Computed values

NaK₄Cl₅ (C2/m) was studied in HSE06@PBE, where its theoretical band gap equals 6.29 eV.
dicesium trisulfide (Cmc2₁) (+2% biaxial strain parallel to (010)) was studied in HSE, where its theoretical band gap equals 2.38 eV.
Within HSE06@PBE, Ba2PCl (R-3m) is found to have a theoretical band gap of 1.82 eV.
TaK₂SbO₆ (P4/mmm) (+3% [110] uniaxial strain, lateral dimensions fixed) was studied in HSE06@PBE, where its theoretical band gap equals 2.01 eV.
CuCdSb (F-43m) (lattice parameters set to MgCuSb values) was studied in r²SCAN, where its theoretical band gap equals 0.00 eV.
tiemannite (mercuric selenide) (+2.4% biaxial strain in (001), no Poisson relaxation) was studied in r²SCAN, where its theoretical band gap equals 0.00 eV. When unstrained HgSe (F-43m) is measured, the band gap is 0.0 eV (zero-gap material).
NbZr₃O₈ (Amm2) was studied in GGA-PBEsol, where its theoretical band gap equals 0.00 eV.
Within r2SCAN+rVV10, Mo2Re2S5Se3 (Pm) is found to have a theoretical band gap of 0.00 eV.
Within GGA-PBE, HfZr2NbSe8 (Pmm2) is found to have a theoretical band gap of 0.00 eV.
Within GW (G0W0 from PBEsol), Sc2AlN3 (P-3m1) is found to have a theoretical band gap of 1.46 eV.
Within HSE06@PBE, ZnMg₂O₃ (P-3m1) ([0001] axis strained uniaxially by -1%) is found to have a theoretical band gap of 4.76 eV.
Al₅InSb₆ (Pmm2) was studied in GGA-PBE, where its theoretical band gap equals 1.07 eV.